We ran Stillinger-Weber (force field) on Hg2Cd4SSe5 (No. 156) and found that its shear modulus (Hill average) is 27.77 GPa, its Young's modulus (Hill average) is 71.33 GPa, its elastic constant C11 is 94.68 GPa, its elastic constant C12 is 37.74 GPa, its elastic constant C13 is 33.32 GPa and its elastic constant C33 is 97.53 GPa. We ran PBE on Al2In4P5As (No. 6) (on the lattice of In4Ga2P5As) and found that its mean electron effective mass is 0.08 m_e.